| Compound | Symmetry | Theory | Elastic Debye temperature [K] |
|---|---|---|---|
| orthorhombic Ta₄Pd | Fmmm, orthorhombic | PBEsol | 239.6 |